Calculated properties

* gas-phase reaction MoOBr3 → MoOBr2 + Br: r²SCAN+rVV10//PBE0-D3(BJ) (remark: not checked against measurements) ΔHr(T = 298 K) 296.0 kJ mol⁻¹
* gas-phase reaction CH3CHCCCH2 → CH2CCCH + CH3: ωB97M-V//PBE0-D3(BJ) (remark: not checked against measurements) ΔHr(T = 298 K) 352.4 kJ mol⁻¹
* the gas-phase reaction Sn(hmds)2 + NH3 → Sn(NH2)(hmds) + SiMe3(NHSiMe3), hmds: bis(trimethylsilyl)amido: PBE0-D3(BJ) (remark: not checked against measurements) 298 K reaction enthalpy 5.7 kJ mol⁻¹, ΔS_rxn at 298 K and 1 bar 84 J/(mol K)
* gas-phase reaction ZrI4 + HF → ZrFI3 + HI: ωB97M(2)//PBE0-D3(BJ) (remark: not checked against measurements) 298 K reaction enthalpy -23.5 kJ mol⁻¹
* vapor-phase conversion of SnCl4 and Zn(C2H5)2 into Sn(C2H5)Cl3 and Zn(C2H5)Cl by exchange of ligands: r²SCAN-D4//ωB97X-D3(BJ) (remark: not checked against measurements) ΔHr(T = 298 K) -104.9 kJ mol⁻¹
* gas-phase reaction Ta(OEt)5 + HF → TaF(OEt)4 + EtOH: CCSD(T)//PBE0-D3(BJ) (remark: not checked against measurements) 298 K reaction enthalpy -36.2 kJ mol⁻¹
* vapor-phase conversion of MoF5 and SiH3 into MoF4 and SiH3F by an abstraction mechanism: ωB97M-V//ωB97X-D3(BJ) (remark: this method missed its lab check on transition metals' reaction enthalpies) ΔHr(T = 298 K) -249.8 kJ mol⁻¹, reaction Gibbs energy ΔrG at 100 °C and 1 bar -250.5 kJ mol⁻¹, reaction Gibbs energy ΔrG at 200 °C and 1 bar -250.3 kJ mol⁻¹, reaction Gibbs energy ΔrG at 300 °C and 1 bar -249.9 kJ mol⁻¹, reaction Gibbs energy ΔrG at 400 °C and 1 bar -249.4 kJ mol⁻¹
* gas-phase reaction CH3CH2CH2CH3 → CH3CHCHCH3 + H2: r²SCAN-D4//PBE0-D3(BJ) (remark: not checked against measurements) ΔHr(T = 298 K) 118.1 kJ mol⁻¹